Calculated properties

Crystal & Symmetry & System & Method & ΔE_f [eV] \\
\hline
Mg3NiF8 & P2/m & neutral H interstitial, 24-atom cell, from the pure elements & PBEsol & 1.70 \\
orthorhombic ordered WS0.5Se1.5 & Pmn21 & point defect S_W[0] (next to 6 Se), relative to the pure elements, supercell of 24 atoms & PET-MAD-S 1.6+D3(BJ) (machine-learned potential) & 4.45 \\